Relaxed structures from a DFT study of these cases:
- an N vacancy with added 2 F near the interface of pseudomorphic Al0.25Ga0.75N on GaN(0001)
- an N vacancy near the interface of pseudomorphic Al0.25Ga0.75N on GaN(0001)

They can include metastable forms and reference structures, such as a clean host or a free molecule. Learned potentials proposed many of the starting structures, and made any amorphous part.

A periodic cell (Al20F2Ga140N159, charge +3), relaxed in r2SCAN:
321
Lattice="12.7344 0 0 0 11.0283 0 0 0 25.7721" pbc="T T T"
N 3.181 1.834 0.663
N 6.363 1.835 0.705
N 9.545 1.832 0.658
N 12.729 1.835 0.706
N 1.586 4.59 0.709
N 4.772 4.59 0.708
N 7.951 4.591 0.703
N 11.139 4.59 0.706
N 3.179 7.35 0.709
N 6.363 7.348 0.663
N 12.732 7.348 0.662
N 9.545 7.35 0.704
N 1.59 10.102 0.704
N 4.769 10.103 0.707
N 7.956 10.104 0.707
N 11.136 10.101 0.704
Ga 1.597 0.915 1.322
Ga 4.77 0.916 1.327
Ga 7.962 0.916 1.328
Ga 11.132 0.914 1.322
Ga 3.182 3.665 1.329
Ga 6.366 3.67 1.337
Ga 9.546 3.663 1.321
Ga 12.733 3.671 1.338
Ga 1.585 6.432 1.33
Ga 4.779 6.433 1.328
Ga 7.952 6.431 1.328
Ga 11.145 6.435 1.323
Ga 3.182 9.186 1.341
Ga 6.365 9.179 1.33
Ga 9.549 9.185 1.339
Ga 12.733 9.18 1.328
N 1.587 0.909 3.275
N 4.767 0.912 3.282
N 7.949 0.913 3.283
N 11.125 0.909 3.275
N 3.175 3.667 3.288
N 6.358 3.669 3.288
N 9.534 3.665 3.273
N 12.723 3.669 3.292
N 1.581 6.43 3.289
N 4.769 6.431 3.284
N 7.947 6.429 3.284
N 11.134 6.436 3.276
N 3.175 9.185 3.294
N 6.358 9.182 3.286
N 9.539 9.184 3.29
N 12.726 9.183 3.284
Ga 3.172 1.825 3.916
Ga 6.355 1.831 3.923
Ga 9.536 1.831 3.921
Ga 12.72 1.817 3.899
Ga 1.581 4.59 3.918
Ga 4.768 4.593 3.915
Ga 7.946 4.59 3.92
Ga 11.116 4.596 3.897
Ga 3.175 7.347 3.923
Ga 6.356 7.347 3.929
Ga 9.536 7.346 3.922
Ga 12.72 7.349 3.923
Ga 1.579 10.103 3.925
Ga 4.766 10.104 3.926
Ga 7.946 10.104 3.924
Ga 11.129 10.101 3.922
N 12.718 1.802 5.844
N 11.105 4.6 5.841
N 3.175 1.819 5.867
N 6.356 1.831 5.875
N 9.538 1.829 5.871
N 1.578 4.583 5.886
N 4.775 4.595 5.866
N 7.945 4.59 5.872
N 3.177 7.349 5.88
N 6.357 7.346 5.881
N 9.539 7.344 5.875
N 12.723 7.347 5.878
N 1.581 10.102 5.879
N 4.769 10.102 5.879
N 7.948 10.102 5.876
N 11.13 10.093 5.875
Ga 12.677 3.642 6.423
Ga 1.581 0.912 6.516
Ga 4.771 0.91 6.519
Ga 7.949 0.909 6.518
Ga 11.126 0.901 6.509
Ga 3.203 3.654 6.471
Ga 6.363 3.668 6.515
Ga 9.533 3.667 6.507
Ga 1.585 6.442 6.493
Ga 4.77 6.428 6.523
Ga 7.951 6.426 6.518
Ga 11.131 6.427 6.511
Ga 3.178 9.19 6.52
Ga 6.362 9.183 6.521
Ga 9.539 9.179 6.518
Ga 12.726 9.186 6.521
N 12.644 3.628 8.35
N 3.196 3.662 8.433
N 1.578 0.923 8.474
N 4.763 0.918 8.471
N 7.944 0.908 8.468
N 11.118 0.894 8.458
N 6.358 3.669 8.466
N 9.529 3.663 8.459
N 1.585 6.414 8.485
N 4.763 6.429 8.479
N 7.95 6.426 8.469
N 11.138 6.426 8.468
N 3.172 9.189 8.472
N 6.358 9.182 8.471
N 9.536 9.173 8.47
N 12.73 9.178 8.477
Ga 1.538 4.532 8.768
Ga 3.173 1.836 9.113
Ga 6.359 1.832 9.112
Ga 9.534 1.824 9.104
Ga 12.7 1.814 9.099
Ga 4.773 4.592 9.107
Ga 7.948 4.59 9.104
Ga 11.117 4.583 9.075
Ga 6.361 7.347 9.117
Ga 9.54 7.339 9.115
Ga 12.725 7.342 9.113
Ga 3.183 7.356 9.124
Ga 1.582 10.11 9.118
Ga 4.773 10.109 9.107
Ga 7.948 10.1 9.115
Ga 11.124 10.09 9.106
F 1.265 3.758 10.493
N 11.141 4.589 11.04
N 12.655 1.713 11.065
N 3.192 1.83 11.073
N 6.376 1.842 11.067
N 9.537 1.83 11.057
N 4.84 4.595 11.059
N 7.984 4.602 11.055
N 6.372 7.348 11.067
N 9.562 7.325 11.068
N 0.008 7.354 11.07
N 3.235 7.457 11.069
N 1.589 10.117 11.074
N 4.812 10.138 11.059
N 7.959 10.101 11.068
N 11.112 10.068 11.058
Ga 11.077 0.849 11.724
Ga 1.578 0.921 11.723
Ga 4.806 0.913 11.725
Ga 7.955 0.908 11.715
Ga 12.529 3.494 11.724
Ga 6.425 3.677 11.704
Ga 9.536 3.664 11.707
Ga 4.777 6.441 11.725
Ga 7.962 6.43 11.715
Ga 11.154 6.423 11.729
Ga 6.376 9.181 11.717
Ga 9.534 9.159 11.708
Ga 12.71 9.226 11.721
Ga 3.228 9.276 11.712
Ga 3.431 3.565 11.827
F 2.302 5.101 11.783
Ga 1.635 6.823 11.882
N 0.034 3.688 13.604
N 6.388 3.681 13.648
N 1.63 0.943 13.676
N 4.759 0.939 13.678
N 7.995 0.938 13.67
N 11.11 0.94 13.676
N 3.234 3.607 13.735
N 9.571 3.645 13.662
N 4.804 6.454 13.68
N 7.933 6.45 13.67
N 11.182 6.458 13.678
N 3.196 9.216 13.656
N 6.372 9.154 13.672
N 9.551 9.189 13.65
N 12.727 9.174 13.675
N 1.552 6.551 13.775
Ga 0.01 1.833 14.299
Al 3.197 1.814 14.32
Ga 6.379 1.843 14.301
Al 9.552 1.842 14.283
Ga 1.629 4.631 14.255
Ga 4.812 4.605 14.328
Ga 7.977 4.599 14.298
Ga 11.156 4.606 14.295
Ga 3.218 7.392 14.347
Al 6.374 7.354 14.283
Ga 9.548 7.354 14.299
Al 12.707 7.391 14.338
Ga 1.593 10.115 14.305
Ga 4.793 10.117 14.308
Ga 7.962 10.111 14.296
Ga 11.133 10.117 14.307
N 3.189 1.831 16.198
N 9.554 1.844 16.171
N 0.005 1.882 16.242
N 1.57 4.587 16.219
N 7.939 4.58 16.248
N 11.186 4.58 16.239
N 6.373 7.355 16.174
N 9.553 7.39 16.25
N 12.722 7.368 16.211
N 7.994 10.095 16.248
N 6.374 1.878 16.251
N 4.821 4.585 16.267
N 3.2 7.401 16.281
N 1.624 10.095 16.255
N 4.753 10.096 16.257
N 11.113 10.099 16.255
Al 0.014 3.685 16.843
Ga 3.188 3.674 16.85
Ga 1.599 0.924 16.865
Ga 4.782 0.925 16.868
Ga 7.971 0.925 16.855
Ga 11.138 0.931 16.855
Al 6.38 3.678 16.859
Ga 9.561 3.672 16.854
Ga 1.588 6.444 16.852
Ga 4.795 6.443 16.873
Ga 7.957 6.439 16.857
Ga 11.145 6.438 16.867
Ga 0 9.198 16.874
Al 3.19 9.203 16.867
Ga 6.375 9.184 16.859
Al 9.553 9.193 16.853
N 0.006 3.681 18.734
N 6.373 3.677 18.747
N 9.553 9.192 18.743
N 1.624 0.941 18.815
N 4.748 0.94 18.819
N 7.995 0.939 18.81
N 11.113 0.943 18.808
N 3.185 3.642 18.806
N 9.556 3.641 18.808
N 1.561 6.454 18.808
N 4.812 6.455 18.822
N 7.928 6.454 18.811
N 11.174 6.452 18.816
N 0.001 9.159 18.822
N 3.185 9.198 18.753
N 6.37 9.153 18.813
Ga 0.001 1.85 19.412
Al 3.185 1.842 19.411
Ga 6.372 1.846 19.416
Al 9.553 1.84 19.41
Ga 1.59 4.596 19.412
Ga 4.784 4.592 19.413
Ga 7.958 4.594 19.413
Ga 11.152 4.591 19.413
Al 0.001 7.354 19.411
Ga 3.184 7.361 19.414
Al 6.371 7.354 19.417
Ga 9.55 7.36 19.415
Ga 1.598 10.111 19.422
Ga 4.774 10.108 19.419
Ga 7.966 10.107 19.413
Ga 11.136 10.111 19.415
N 3.185 1.839 21.302
N 9.552 1.838 21.3
N 0.001 7.352 21.302
N 6.369 7.352 21.306
N 0.001 1.877 21.37
N 6.369 1.875 21.373
N 1.561 4.576 21.37
N 4.809 4.575 21.372
N 7.929 4.576 21.371
N 11.177 4.575 21.371
N 3.184 7.389 21.373
N 9.552 7.389 21.372
N 1.625 10.092 21.377
N 4.745 10.09 21.375
N 7.992 10.09 21.371
N 11.11 10.091 21.372
Ga 1.6 0.924 21.97
Ga 4.771 0.923 21.97
Ga 7.968 0.921 21.968
Ga 11.139 0.923 21.968
Al 0.003 3.676 21.971
Ga 3.186 3.669 21.969
Al 6.37 3.675 21.97
Ga 9.554 3.668 21.968
Ga 1.588 6.436 21.969
Ga 4.783 6.436 21.969
Ga 7.955 6.436 21.97
Ga 11.151 6.436 21.968
Ga 0.001 9.182 21.968
Al 3.186 9.189 21.972
Ga 6.37 9.183 21.971
Al 9.552 9.19 21.97
N 1.622 0.938 23.929
N 4.737 0.937 23.929
N 7.989 0.936 23.927
N 11.105 0.937 23.927
N 3.179 3.635 23.929
N 9.547 3.634 23.927
N 6.363 3.674 23.866
N 12.731 3.675 23.866
N 1.554 6.45 23.929
N 4.805 6.451 23.929
N 7.921 6.451 23.928
N 11.173 6.451 23.928
N 6.363 9.149 23.93
N 12.73 9.148 23.927
N 3.18 9.187 23.867
N 9.546 9.188 23.865
Al 3.179 1.836 24.532
Ga 6.362 1.839 24.521
Al 9.545 1.835 24.529
Ga 12.729 1.84 24.522
Ga 1.584 4.592 24.524
Ga 4.774 4.591 24.523
Ga 7.95 4.591 24.521
Ga 11.141 4.591 24.521
Al 6.362 7.35 24.533
Al 12.73 7.35 24.532
Ga 3.178 7.353 24.524
Ga 9.545 7.354 24.521
Ga 1.59 10.104 24.521
Ga 4.767 10.105 24.523
Ga 7.957 10.105 24.523
Ga 11.134 10.104 24.521

A periodic cell (Al20F2Ga140N159, net moment 1 μB), relaxed in r2SCAN:
321
Lattice="12.7344 0 0 0 11.0283 0 0 0 25.7721" pbc="T T T"
N 3.181 1.837 0.661
N 6.364 1.838 0.706
N 9.545 1.835 0.658
N 12.73 1.837 0.707
N 1.587 4.593 0.709
N 4.773 4.593 0.708
N 7.952 4.593 0.704
N 11.14 4.593 0.707
N 3.18 7.352 0.709
N 6.364 7.351 0.662
N 9.545 7.353 0.705
N 12.732 7.351 0.661
N 1.59 10.104 0.705
N 4.77 10.106 0.708
N 7.956 10.106 0.708
N 11.137 10.104 0.705
Ga 1.594 0.917 1.323
Ga 4.768 0.919 1.329
Ga 7.959 0.919 1.33
Ga 11.13 0.917 1.324
Ga 3.18 3.668 1.33
Ga 6.364 3.673 1.339
Ga 9.543 3.666 1.323
Ga 12.73 3.674 1.339
Ga 1.583 6.435 1.331
Ga 4.777 6.436 1.329
Ga 7.949 6.434 1.329
Ga 11.143 6.437 1.324
Ga 3.18 9.189 1.343
Ga 6.363 9.182 1.332
Ga 9.546 9.188 1.342
Ga 12.73 9.183 1.329
N 1.59 0.91 3.275
N 4.77 0.914 3.283
N 7.953 0.914 3.284
N 11.128 0.91 3.276
N 3.178 3.669 3.288
N 6.362 3.67 3.289
N 9.537 3.666 3.275
N 12.726 3.67 3.293
N 1.584 6.431 3.289
N 4.772 6.433 3.284
N 7.95 6.43 3.284
N 11.137 6.437 3.277
N 3.178 9.187 3.295
N 6.361 9.183 3.287
N 9.542 9.185 3.292
N 12.729 9.185 3.284
Ga 3.178 1.826 3.913
Ga 6.361 1.832 3.92
Ga 9.542 1.832 3.918
Ga 12.726 1.818 3.896
Ga 1.586 4.591 3.914
Ga 4.774 4.595 3.911
Ga 7.951 4.591 3.917
Ga 11.122 4.597 3.895
Ga 3.181 7.349 3.919
Ga 6.362 7.349 3.926
Ga 9.542 7.348 3.919
Ga 12.725 7.35 3.919
Ga 1.585 10.104 3.921
Ga 4.772 10.105 3.923
Ga 7.951 10.105 3.922
Ga 11.135 10.102 3.919
N 12.72 1.803 5.845
N 11.107 4.601 5.843
N 3.177 1.82 5.867
N 6.359 1.832 5.876
N 9.54 1.83 5.873
N 1.58 4.585 5.888
N 4.778 4.597 5.866
N 7.947 4.591 5.873
N 6.359 7.347 5.882
N 9.541 7.345 5.876
N 12.724 7.349 5.878
N 3.18 7.35 5.88
N 1.583 10.103 5.88
N 4.771 10.103 5.88
N 7.95 10.103 5.878
N 11.132 10.094 5.876
Ga 12.677 3.643 6.418
Ga 1.581 0.913 6.51
Ga 4.771 0.911 6.513
Ga 7.949 0.911 6.513
Ga 11.126 0.902 6.503
Ga 3.204 3.655 6.464
Ga 6.363 3.669 6.509
Ga 9.533 3.668 6.502
Ga 1.585 6.445 6.486
Ga 4.771 6.43 6.517
Ga 7.951 6.427 6.513
Ga 11.13 6.428 6.505
Ga 3.178 9.191 6.515
Ga 6.362 9.184 6.516
Ga 9.539 9.18 6.513
Ga 12.726 9.188 6.516
N 12.649 3.628 8.352
N 3.2 3.662 8.432
N 1.581 0.923 8.475
N 4.767 0.919 8.472
N 7.947 0.909 8.47
N 11.12 0.894 8.459
N 6.361 3.67 8.468
N 9.532 3.664 8.46
N 1.588 6.417 8.485
N 4.767 6.431 8.48
N 7.953 6.427 8.471
N 11.141 6.427 8.469
N 3.176 9.191 8.474
N 6.361 9.184 8.473
N 9.539 9.174 8.472
N 12.733 9.179 8.478
Ga 1.543 4.534 8.76
Ga 3.176 1.836 9.107
Ga 6.362 1.833 9.107
Ga 9.538 1.826 9.1
Ga 12.703 1.814 9.093
Ga 4.776 4.594 9.102
Ga 7.953 4.591 9.099
Ga 11.122 4.584 9.07
Ga 6.365 7.349 9.112
Ga 9.544 7.34 9.11
Ga 12.728 7.343 9.108
Ga 3.186 7.357 9.118
Ga 1.585 10.11 9.113
Ga 4.777 10.11 9.103
Ga 7.952 10.101 9.11
Ga 11.128 10.091 9.101
F 1.278 3.766 10.497
N 11.142 4.591 11.042
N 12.658 1.717 11.067
N 3.193 1.828 11.075
N 6.377 1.843 11.07
N 9.538 1.831 11.06
N 4.838 4.598 11.061
N 7.984 4.603 11.058
N 6.374 7.349 11.069
N 9.562 7.327 11.071
N 0.006 7.356 11.072
N 3.237 7.456 11.071
N 1.59 10.118 11.077
N 4.814 10.138 11.062
N 7.96 10.102 11.07
N 11.114 10.071 11.061
Ga 1.579 0.922 11.72
Ga 4.807 0.914 11.722
Ga 7.956 0.909 11.712
Ga 11.079 0.853 11.721
Ga 12.536 3.499 11.72
Ga 6.424 3.678 11.701
Ga 9.537 3.666 11.704
Ga 4.779 6.443 11.722
Ga 7.963 6.432 11.713
Ga 11.154 6.425 11.726
Ga 6.377 9.183 11.714
Ga 9.535 9.161 11.705
Ga 12.711 9.227 11.718
Ga 3.227 9.276 11.709
Ga 3.43 3.564 11.824
F 2.298 5.101 11.814
Ga 1.634 6.828 11.881
N 0.036 3.69 13.608
N 1.633 0.945 13.68
N 4.761 0.941 13.682
N 7.997 0.94 13.674
N 11.111 0.944 13.68
N 3.237 3.607 13.74
N 9.573 3.647 13.666
N 6.391 3.683 13.651
N 4.806 6.456 13.683
N 7.934 6.453 13.674
N 11.184 6.461 13.682
N 3.198 9.219 13.659
N 6.374 9.156 13.676
N 9.553 9.191 13.653
N 12.728 9.177 13.68
N 1.553 6.557 13.782
Ga 0.012 1.837 14.299
Al 3.199 1.815 14.321
Ga 6.381 1.846 14.301
Al 9.554 1.845 14.283
Ga 1.631 4.634 14.255
Ga 4.814 4.607 14.328
Ga 7.978 4.601 14.298
Ga 11.159 4.608 14.295
Ga 3.22 7.395 14.348
Al 6.376 7.356 14.283
Ga 9.55 7.357 14.299
Al 12.707 7.395 14.339
Ga 1.596 10.117 14.304
Ga 4.795 10.119 14.309
Ga 7.964 10.113 14.296
Ga 11.134 10.12 14.307
N 3.19 1.833 16.2
N 9.554 1.847 16.173
N 0.006 1.885 16.246
N 1.57 4.59 16.223
N 11.186 4.583 16.243
N 6.374 7.358 16.176
N 12.722 7.371 16.214
N 6.374 1.882 16.254
N 4.822 4.587 16.27
N 7.939 4.583 16.251
N 3.2 7.404 16.284
N 9.553 7.394 16.253
N 1.625 10.097 16.258
N 4.753 10.099 16.26
N 7.995 10.098 16.251
N 11.112 10.102 16.258
Al 0.014 3.688 16.846
Ga 1.6 0.927 16.867
Ga 4.782 0.927 16.87
Ga 7.971 0.928 16.858
Ga 11.138 0.934 16.857
Ga 3.188 3.677 16.852
Al 6.38 3.681 16.861
Ga 9.561 3.675 16.856
Ga 1.588 6.447 16.855
Ga 4.795 6.446 16.876
Ga 7.957 6.442 16.859
Ga 11.144 6.442 16.87
Ga -0.001 9.201 16.877
Al 3.191 9.206 16.87
Ga 6.375 9.187 16.861
Al 9.553 9.196 16.856
N 0.007 3.684 18.735
N 6.375 3.68 18.747
N 9.554 9.195 18.744
N 1.626 0.945 18.817
N 4.749 0.944 18.82
N 7.997 0.943 18.811
N 11.114 0.946 18.81
N 3.187 3.645 18.808
N 9.557 3.643 18.809
N 1.562 6.458 18.81
N 4.814 6.458 18.823
N 7.929 6.457 18.813
N 11.176 6.455 18.818
N 0.002 9.162 18.824
N 3.186 9.201 18.754
N 6.371 9.156 18.814
Al 3.187 1.845 19.415
Ga 6.374 1.85 19.421
Al 9.555 1.844 19.415
Ga 0.003 1.853 19.417
Ga 1.591 4.598 19.417
Ga 4.786 4.595 19.418
Ga 7.96 4.597 19.418
Ga 11.154 4.595 19.418
Al 0.003 7.357 19.416
Ga 3.186 7.365 19.419
Al 6.372 7.357 19.421
Ga 9.552 7.364 19.42
Ga 1.6 10.114 19.427
Ga 4.776 10.111 19.424
Ga 7.968 10.111 19.418
Ga 11.137 10.114 19.42
N 3.185 1.842 21.301
N 9.552 1.841 21.3
N 0.002 7.355 21.301
N 6.37 7.356 21.305
N 0.001 1.881 21.371
N 6.37 1.879 21.373
N 1.56 4.579 21.371
N 4.81 4.579 21.372
N 7.928 4.579 21.372
N 11.178 4.578 21.371
N 3.184 7.393 21.373
N 9.552 7.394 21.373
N 1.626 10.095 21.378
N 4.745 10.093 21.376
N 7.993 10.094 21.371
N 11.109 10.095 21.373
Ga 1.599 0.928 21.976
Ga 4.77 0.926 21.975
Ga 7.967 0.925 21.975
Ga 11.137 0.927 21.975
Al 0.002 3.679 21.976
Ga 3.185 3.672 21.975
Al 6.369 3.679 21.976
Ga 9.552 3.671 21.974
Ga 1.586 6.44 21.975
Ga 4.783 6.44 21.975
Ga 7.954 6.44 21.976
Ga 11.15 6.44 21.974
Ga 0 9.185 21.975
Al 3.185 9.193 21.977
Ga 6.369 9.186 21.977
Al 9.551 9.194 21.976
N 1.625 0.941 23.929
N 4.739 0.94 23.928
N 7.992 0.939 23.927
N 11.107 0.94 23.927
N 3.182 3.637 23.928
N 9.55 3.636 23.927
N -0.001 3.677 23.866
N 6.365 3.677 23.865
N 1.556 6.454 23.928
N 4.809 6.454 23.929
N 7.923 6.454 23.928
N 11.176 6.454 23.928
N 12.733 9.15 23.927
N 3.183 9.19 23.866
N 6.366 9.151 23.93
N 9.549 9.191 23.865
Al 3.183 1.839 24.538
Ga 6.366 1.843 24.528
Al 9.549 1.838 24.535
Ga 12.733 1.843 24.529
Ga 1.587 4.594 24.53
Ga 4.778 4.594 24.529
Ga 7.953 4.594 24.527
Ga 11.145 4.593 24.528
Al -0.001 7.352 24.537
Ga 3.182 7.357 24.53
Al 6.366 7.353 24.538
Ga 9.549 7.357 24.528
Ga 1.594 10.107 24.527
Ga 4.77 10.107 24.53
Ga 7.961 10.107 24.53
Ga 11.137 10.106 24.527

A periodic cell (Al20F2Ga140N159, net moment 1 μB), relaxed in r2SCAN:
321
Lattice="12.7344 0 0 0 11.0283 0 0 0 25.7721" pbc="T T T"
N 3.181 1.837 0.662
N 6.364 1.838 0.706
N 9.545 1.835 0.658
N 12.73 1.837 0.707
N 1.587 4.593 0.709
N 4.773 4.593 0.708
N 7.952 4.594 0.704
N 11.14 4.593 0.707
N 3.18 7.353 0.709
N 6.364 7.351 0.662
N 9.545 7.353 0.705
N 12.732 7.351 0.661
N 1.59 10.104 0.705
N 4.77 10.106 0.708
N 7.956 10.106 0.708
N 11.137 10.104 0.705
Ga 1.594 0.917 1.323
Ga 4.768 0.919 1.329
Ga 7.959 0.919 1.33
Ga 11.13 0.917 1.324
Ga 3.18 3.668 1.33
Ga 6.364 3.673 1.339
Ga 9.543 3.666 1.323
Ga 12.73 3.674 1.34
Ga 1.583 6.435 1.331
Ga 4.777 6.436 1.329
Ga 7.949 6.434 1.329
Ga 11.143 6.437 1.324
Ga 3.18 9.189 1.343
Ga 6.363 9.182 1.332
Ga 9.546 9.188 1.342
Ga 12.731 9.183 1.329
N 1.59 0.91 3.275
N 4.77 0.914 3.283
N 7.953 0.914 3.284
N 11.128 0.91 3.276
N 3.178 3.669 3.288
N 6.362 3.67 3.289
N 9.537 3.666 3.275
N 12.726 3.67 3.293
N 1.585 6.431 3.289
N 4.772 6.433 3.284
N 7.95 6.43 3.284
N 11.137 6.437 3.277
N 3.179 9.187 3.295
N 6.361 9.183 3.287
N 9.543 9.185 3.292
N 12.729 9.185 3.285
Ga 3.178 1.826 3.913
Ga 6.361 1.832 3.92
Ga 9.542 1.832 3.918
Ga 12.726 1.818 3.896
Ga 1.587 4.591 3.914
Ga 4.774 4.595 3.911
Ga 7.952 4.591 3.917
Ga 11.122 4.597 3.895
Ga 3.181 7.349 3.919
Ga 6.362 7.349 3.926
Ga 9.542 7.348 3.919
Ga 12.726 7.35 3.919
Ga 1.585 10.104 3.921
Ga 4.772 10.105 3.923
Ga 7.952 10.105 3.922
Ga 11.135 10.102 3.919
N 12.72 1.803 5.845
N 11.107 4.601 5.843
N 3.177 1.82 5.867
N 6.359 1.832 5.876
N 9.54 1.83 5.873
N 1.58 4.585 5.888
N 4.778 4.597 5.866
N 7.947 4.591 5.873
N 6.359 7.347 5.882
N 9.541 7.345 5.876
N 12.724 7.349 5.878
N 3.18 7.35 5.88
N 1.584 10.103 5.88
N 4.771 10.103 5.88
N 7.951 10.103 5.878
N 11.132 10.094 5.876
Ga 12.677 3.643 6.418
Ga 1.581 0.913 6.51
Ga 4.771 0.911 6.513
Ga 7.949 0.911 6.513
Ga 11.126 0.902 6.503
Ga 3.204 3.655 6.464
Ga 6.363 3.669 6.509
Ga 9.533 3.668 6.502
Ga 1.585 6.445 6.486
Ga 4.771 6.43 6.517
Ga 7.951 6.427 6.513
Ga 11.13 6.428 6.505
Ga 3.178 9.191 6.515
Ga 6.362 9.184 6.516
Ga 9.539 9.18 6.513
Ga 12.726 9.188 6.516
N 12.649 3.628 8.352
N 3.201 3.662 8.432
N 1.581 0.923 8.475
N 4.767 0.919 8.472
N 7.947 0.909 8.47
N 11.12 0.894 8.459
N 6.361 3.67 8.468
N 9.532 3.664 8.46
N 1.588 6.417 8.485
N 4.767 6.431 8.479
N 7.953 6.427 8.471
N 11.141 6.427 8.469
N 3.176 9.191 8.474
N 6.361 9.184 8.473
N 9.539 9.174 8.472
N 12.733 9.179 8.478
Ga 1.543 4.534 8.76
Ga 3.176 1.836 9.107
Ga 6.362 1.833 9.107
Ga 9.538 1.826 9.1
Ga 12.704 1.814 9.093
Ga 4.777 4.594 9.102
Ga 7.953 4.591 9.099
Ga 11.122 4.585 9.07
Ga 6.365 7.349 9.112
Ga 9.544 7.34 9.11
Ga 12.728 7.343 9.108
Ga 3.186 7.357 9.118
Ga 1.585 10.11 9.113
Ga 4.777 10.11 9.103
Ga 7.952 10.101 9.11
Ga 11.128 10.091 9.101
F 1.279 3.764 10.497
N 11.143 4.591 11.042
N 12.658 1.717 11.067
N 3.193 1.828 11.075
N 6.377 1.843 11.07
N 9.538 1.831 11.06
N 4.838 4.598 11.061
N 7.984 4.603 11.059
N 6.374 7.349 11.069
N 9.562 7.327 11.071
N 0.006 7.356 11.072
N 3.237 7.456 11.071
N 1.59 10.118 11.077
N 4.814 10.138 11.062
N 7.96 10.102 11.07
N 11.114 10.071 11.061
Ga 1.579 0.922 11.72
Ga 4.807 0.914 11.722
Ga 7.956 0.91 11.712
Ga 11.079 0.853 11.721
Ga 12.536 3.499 11.72
Ga 6.424 3.678 11.701
Ga 9.538 3.666 11.704
Ga 4.779 6.443 11.722
Ga 7.963 6.432 11.713
Ga 11.154 6.425 11.726
Ga 6.377 9.183 11.714
Ga 9.535 9.161 11.705
Ga 12.711 9.227 11.718
Ga 3.228 9.277 11.709
Ga 3.429 3.564 11.824
F 2.297 5.1 11.813
Ga 1.634 6.828 11.881
N 0.036 3.69 13.608
N 1.633 0.945 13.68
N 4.761 0.941 13.682
N 7.997 0.941 13.674
N 11.111 0.944 13.68
N 3.237 3.607 13.74
N 9.573 3.647 13.666
N 6.391 3.683 13.651
N 4.806 6.457 13.683
N 7.934 6.453 13.674
N 11.184 6.461 13.682
N 3.198 9.219 13.659
N 6.374 9.156 13.676
N 9.553 9.191 13.653
N 12.728 9.177 13.68
N 1.553 6.557 13.782
Ga 0.012 1.837 14.299
Al 3.199 1.816 14.321
Ga 6.381 1.846 14.3
Al 9.554 1.845 14.283
Ga 1.631 4.634 14.255
Ga 4.814 4.607 14.327
Ga 7.978 4.601 14.298
Ga 11.159 4.608 14.295
Ga 3.22 7.396 14.348
Al 6.376 7.356 14.283
Ga 9.55 7.357 14.299
Al 12.707 7.395 14.339
Ga 1.596 10.117 14.304
Ga 4.795 10.12 14.308
Ga 7.964 10.113 14.296
Ga 11.134 10.12 14.307
N 3.19 1.833 16.2
N 9.554 1.847 16.173
N 0.006 1.885 16.245
N 1.57 4.59 16.223
N 11.186 4.584 16.243
N 6.374 7.358 16.176
N 12.722 7.371 16.213
N 6.374 1.882 16.254
N 4.822 4.587 16.27
N 7.939 4.583 16.251
N 3.2 7.404 16.284
N 9.553 7.394 16.253
N 1.625 10.097 16.258
N 4.753 10.099 16.26
N 7.995 10.098 16.251
N 11.112 10.102 16.258
Al 0.014 3.688 16.846
Ga 1.6 0.927 16.867
Ga 4.782 0.928 16.87
Ga 7.971 0.928 16.858
Ga 11.138 0.934 16.857
Ga 3.188 3.677 16.852
Al 6.38 3.681 16.861
Ga 9.56 3.675 16.856
Ga 1.588 6.447 16.855
Ga 4.795 6.446 16.875
Ga 7.957 6.442 16.859
Ga 11.144 6.442 16.87
Ga -0.001 9.201 16.877
Al 3.191 9.206 16.87
Ga 6.375 9.188 16.861
Al 9.553 9.196 16.856
N 0.007 3.684 18.735
N 6.375 3.68 18.747
N 9.554 9.195 18.744
N 1.626 0.945 18.817
N 4.749 0.944 18.82
N 7.997 0.943 18.811
N 11.114 0.946 18.81
N 3.187 3.645 18.808
N 9.557 3.643 18.809
N 1.562 6.458 18.81
N 4.814 6.458 18.823
N 7.929 6.457 18.813
N 11.176 6.455 18.818
N 0.002 9.162 18.824
N 3.186 9.201 18.754
N 6.371 9.156 18.814
Al 3.187 1.845 19.415
Ga 6.374 1.85 19.421
Al 9.555 1.844 19.415
Ga 0.003 1.853 19.417
Ga 1.591 4.598 19.417
Ga 4.786 4.595 19.418
Ga 7.96 4.597 19.418
Ga 11.154 4.595 19.418
Al 0.003 7.357 19.416
Ga 3.186 7.365 19.419
Al 6.372 7.357 19.421
Ga 9.552 7.364 19.42
Ga 1.6 10.114 19.427
Ga 4.776 10.111 19.424
Ga 7.968 10.111 19.418
Ga 11.137 10.114 19.42
N 3.185 1.842 21.301
N 9.552 1.842 21.3
N 0.002 7.355 21.301
N 6.37 7.356 21.305
N 0.001 1.881 21.371
N 6.37 1.879 21.373
N 1.56 4.579 21.371
N 4.81 4.579 21.372
N 7.928 4.579 21.372
N 11.178 4.578 21.371
N 3.184 7.393 21.373
N 9.552 7.394 21.373
N 1.626 10.095 21.378
N 4.745 10.093 21.375
N 7.993 10.094 21.371
N 11.109 10.095 21.373
Ga 1.599 0.928 21.976
Ga 4.77 0.926 21.975
Ga 7.967 0.925 21.975
Ga 11.137 0.927 21.975
Al 0.002 3.68 21.976
Ga 3.185 3.672 21.975
Al 6.369 3.679 21.975
Ga 9.552 3.671 21.974
Ga 1.586 6.44 21.975
Ga 4.783 6.44 21.975
Ga 7.954 6.44 21.976
Ga 11.15 6.44 21.974
Ga 0 9.185 21.975
Al 3.185 9.193 21.977
Ga 6.369 9.186 21.977
Al 9.551 9.194 21.976
N 1.626 0.941 23.929
N 4.739 0.94 23.928
N 7.992 0.939 23.927
N 11.107 0.94 23.927
N 3.182 3.637 23.928
N 9.55 3.636 23.927
N -0.001 3.677 23.866
N 6.365 3.677 23.865
N 1.556 6.454 23.928
N 4.809 6.454 23.929
N 7.923 6.454 23.928
N 11.176 6.454 23.928
N 3.183 9.19 23.866
N 6.366 9.151 23.929
N 9.549 9.191 23.865
N 12.733 9.15 23.927
Al 3.183 1.839 24.538
Ga 6.366 1.843 24.528
Al 9.549 1.838 24.535
Ga 12.733 1.843 24.529
Ga 1.587 4.594 24.53
Ga 4.778 4.594 24.53
Ga 7.953 4.594 24.527
Ga 11.145 4.594 24.528
Al -0.001 7.353 24.537
Ga 3.182 7.357 24.53
Al 6.366 7.353 24.538
Ga 9.549 7.357 24.528
Ga 1.594 10.107 24.527
Ga 4.77 10.107 24.53
Ga 7.961 10.108 24.53
Ga 11.137 10.107 24.527
